Q: What does PBE+D3(BJ) give for a neutral Sb vacancy in BSb (F-43m) (32-atom cell, B-rich) (remark: doubtful: it includes the strain energy of another functional's geometry)?
A: The E_f is 6.46 eV.